Task: estimate the r²SCAN+rVV10 result for a shorted capacitor of polar (Pca21) Hf0.5Zr0.5O2 (001) between Re(0001) electrodes (8 cation planes thick, ordered alloy, hcp Re strained to fit the film, abrupt single-domain model, polarization counted from cubic fluorite, at the interface that the polarization points toward) (remark: not checked against measurements; the electrode is strained by up to 5.5%).
Answer: area-normalised count of contacts from film oxygen to electrode rhenium 7.6 per nm², d_min(O_film–Re_electrode) 2.16 angstrom, mean interfacial bond length between film O and electrode Re 2.16 angstrom, area-normalised count of contacts from film hafnium to electrode rhenium 15.1 per nm², d_min(Hf_film–Re_electrode) 2.88 angstrom and mean interfacial bond length between film Hf and electrode Re 3.23 angstrom